Calculated properties

wurtzite gallium nitride, W interstitial, charge +3, spin 1/2, about Cs symmetry, nucleus: Ga with 4 N at 1.91 to 2.02 Å, 2.91 Å from the atom with the most spin / PBEsol on HSE06 geometries (remark: the isotropic part lacks core polarization) / isotropic hyperfine parameter a(⁶⁹Ga): 12.7 MHz / dipolar hyperfine coupling T(⁶⁹Ga) (A∥ = A_iso + 2T): 0.65 MHz